Tl3Bi3USe8 (R-3m) by r2SCAN+rVV10 => electrons per atom (filled shells, U 6d) 2.3, electrons per atom (filled shells, U 5f) 2.9, band centre from the valence band top (filled shells, U 5f) -0.52 eV, electrons per atom (filled shells, Se 4p) 4.5, band centre from the valence band top (filled shells, Se 4p) -2.34 eV
TlSbSeS (P-1, no. 2) by r2SCAN+rVV10 => electrons per atom (filled shells, Tl 6s) 1.9, band centre from the valence band top (filled shells, Tl 6s) -4.44 eV, electrons per atom (filled shells, Tl 6p) 1.0, electrons per atom (filled shells, Sb 5s) 1.8, band centre from the valence band top (filled shells, Sb 5s) -8.73 eV, electrons per atom (filled shells, Sb 5p) 2.5
AlSb2S4Cl (C2/m) by r2SCAN+rVV10 => electrons per atom (filled shells, Cl 3p) 5.5, band centre from the valence band top (filled shells, Cl 3p) -3.29 eV
Sc3Pd4Ga2 (C2/m, no. 12) by DFT (r2SCAN) => electrons per atom (filled shells, Ga 4p) 2.5, band centre from the Fermi level (filled shells, Ga 4p) -2.84 eV
Sc3Pt2Ga4 (C2/m, no. 12) by DFT (r2SCAN) => electrons per atom (filled shells, Ga 4p) 2.4, band centre from the Fermi level (filled shells, Ga 4p) -3.12 eV
Cr2O(PO4) (C2/c, no. 15) by r2SCAN+U => electrons per atom (filled shells, Cr 3d) 4.2, band centre from the valence band top (filled shells, Cr 3d) -3.01 eV, electrons per atom (filled shells, P 3p) 1.0, band centre from the valence band top (filled shells, P 3p) -8.28 eV, electrons per atom (filled shells, O 2p) 5.1, band centre from the valence band top (filled shells, O 2p) -5.76 eV
Ca2Pd3Si2 (C2/m) by DFT (r2SCAN) => electrons per atom (filled shells, Pd 4d) 9.4, band centre from the Fermi level (filled shells, Pd 4d) -3.54 eV, electrons per atom (filled shells, Si 3p) 3.2, band centre from the Fermi level (filled shells, Si 3p) -3.11 eV
CsAgSe4 (P2_12_12_1, no. 19) by r2SCAN+rVV10 => electrons per atom (filled shells, Cs 5p) 6.0, band centre from the valence band top (filled shells, Cs 5p) -8.20 eV, electrons per atom (filled shells, Ag 4d) 9.8, band centre from the valence band top (filled shells, Ag 4d) -3.46 eV, electrons per atom (filled shells, Se 4p) 4.4, band centre from the valence band top (filled shells, Se 4p) -2.84 eV
CaIrF6·2H2O (P21/c) by DFT (r2SCAN) => electrons per atom (filled shells, F 2p) 5.6, band centre from the valence band top (filled shells, F 2p) -4.58 eV
LiVO(AsO4) (Pnma, no. 62) by r2SCAN+U => electrons per atom (filled shells, O 2p) 5.0, band centre from the valence band top (filled shells, O 2p) -3.83 eV
Na3MnNp2N6 (C2/m, no. 12) by DFT (r2SCAN) => electrons per atom (filled shells, Mn 3d) 5.1, band centre from the valence band top (filled shells, Mn 3d) -2.88 eV, electrons per atom (filled shells, Np 6d) 1.9, band centre from the valence band top (filled shells, Np 6d) -3.56 eV, electrons per atom (filled shells, Np 5f) 3.8, band centre from the valence band top (filled shells, Np 5f) -1.47 eV
Ca2Ni3RhGe4 (P-4m2) by DFT (r2SCAN) => electrons per atom (filled shells, Ni 3d) 8.9, band centre from the Fermi level (filled shells, Ni 3d) -2.12 eV, electrons per atom (filled shells, Rh 4d) 8.4, band centre from the Fermi level (filled shells, Rh 4d) -3.05 eV, electrons per atom (filled shells, Ge 4s) 1.5, band centre from the Fermi level (filled shells, Ge 4s) -9.04 eV
K3NiBrF6 (P4/mbm, no. 127) by r2SCAN+U => electrons per atom (filled shells, K 3p) 6.0, band centre from the valence band top (filled shells, K 3p) -10.98 eV, electrons per atom (filled shells, Ni 3d) 7.7, band centre from the valence band top (filled shells, Ni 3d) -4.75 eV, electrons per atom (filled shells, Br 4p) 5.8, band centre from the valence band top (filled shells, Br 4p) -0.26 eV
Bi34Ir3Br37 (P1, no. 1) by r2SCAN+rVV10 => electrons per atom (filled shells, Bi 6s) 1.9, band centre from the valence band top (filled shells, Bi 6s) -10.53 eV, electrons per atom (filled shells, Bi 6p) 2.6, electrons per atom (filled shells, Ir 5d) 8.1, band centre from the valence band top (filled shells, Ir 5d) -2.36 eV, electrons per atom (filled shells, Br 4p) 5.4
Y8RhGe3Te4 (R-3m, no. 166) by r2SCAN+rVV10 => electrons per atom (filled shells, Ge 4p) 3.3, band centre from the Fermi level (filled shells, Ge 4p) -1.69 eV, electrons per atom (filled shells, Te 5s) 1.7, band centre from the Fermi level (filled shells, Te 5s) -12.04 eV, electrons per atom (filled shells, Te 5p) 4.6, band centre from the Fermi level (filled shells, Te 5p) -3.68 eV
Sc4Ru2RhGa (R-3m, no. 166) by DFT (r2SCAN) => electrons per atom (filled shells, Sc 3d) 1.8, band centre from the Fermi level (filled shells, Sc 3d) -2.12 eV, electrons per atom (filled shells, Ru 4d) 7.5, band centre from the Fermi level (filled shells, Ru 4d) -2.03 eV, electrons per atom (filled shells, Rh 4d) 8.4, band centre from the Fermi level (filled shells, Rh 4d) -2.80 eV
Ni3Cu4Zn2 (C2/m, no. 12) by DFT (r2SCAN) => electrons per atom (filled shells, Ni 3d) 9.0, band centre from the Fermi level (filled shells, Ni 3d) -1.52 eV, electrons per atom (filled shells, Cu 3d) 9.8, band centre from the Fermi level (filled shells, Cu 3d) -3.19 eV, electrons per atom (filled shells, Zn 3d) 10, band centre from the Fermi level (filled shells, Zn 3d) -7.54 eV
Ho5Au2Sb (I4/mcm, no. 140) by DFT (r2SCAN) => electrons per atom (filled shells, Ho 5d) 2.1, band centre from the Fermi level (filled shells, Ho 5d) -1.97 eV, electrons per atom (filled shells, Au 5d) 9.5, band centre from the Fermi level (filled shells, Au 5d) -5.27 eV, electrons per atom (filled shells, Sb 5s) 1.5, band centre from the Fermi level (filled shells, Sb 5s) -9.85 eV
TiPdGe (Pnma, no. 62) by DFT (r2SCAN) => electrons per atom (filled shells, Ge 4p) 3.2, band centre from the Fermi level (filled shells, Ge 4p) -3.50 eV
Sr6Ca2MnFe7O24 (Cmm2) by r2SCAN+U => electrons per atom (filled shells, Mn 3d) 4.8, band centre from the Fermi level (filled shells, Mn 3d) -3.98 eV, electrons per atom (filled shells, Fe 3d) 5.6, band centre from the Fermi level (filled shells, Fe 3d) -6.03 eV, electrons per atom (filled shells, O 2p) 5.1, band centre from the Fermi level (filled shells, O 2p) -2.62 eV
Ag2ScAlSe4 (Pmn2_1, no. 31) by r2SCAN+rVV10 => electrons per atom (filled shells, Ag 4d) 9.8, band centre from the valence band top (filled shells, Ag 4d) -3.08 eV, electrons per atom (filled shells, Sc 3d) 1.6, band centre from the valence band top (filled shells, Sc 3d) -2.17 eV, electrons per atom (filled shells, Al 3p) 1.7, electrons per atom (filled shells, Se 4p) 4.8
KBaTaO4 (I4mm, no. 107) by DFT (r2SCAN) => electrons per atom (filled shells, O 2p) 5.1, band centre from the valence band top (filled shells, O 2p) -1.87 eV
Na2Mg(SO4)2·16H2O (P-1) by r2SCAN+rVV10 => electrons per atom (filled shells, H 1s) 0.4, band centre from the valence band top (filled shells, H 1s) -6.10 eV, electrons per atom (filled shells, S 3p) 1.2, band centre from the valence band top (filled shells, S 3p) -5.60 eV, electrons per atom (filled shells, O 2p) 5.0, band centre from the valence band top (filled shells, O 2p) -2.71 eV
Na2IrTeO6 (R3, no. 146) by DFT (r2SCAN) => electrons per atom (filled shells, Ir 5d) 6.7, band centre from the valence band top (filled shells, Ir 5d) -3.32 eV, electrons per atom (filled shells, Te 5s) 0.8, band centre from the valence band top (filled shells, Te 5s) -10.50 eV, electrons per atom (filled shells, Te 5p) 1.3, band centre from the valence band top (filled shells, Te 5p) -6.71 eV